With hybrid DFT (HSE06), we obtain for Ba3ZrRuO7 (barium zirconium ruthenium oxide) (space group I4mm) a calculated E_g^dir of 1.45 eV.
With DFT (r2SCAN), we obtain for LaPdSi3 (lanthanum palladium silicide) (space group P2/m) a Si 3p orbital occupancy per atom of 2.8 and a Si 3p-band center vs. E_F (occupied states) of -3.34 eV.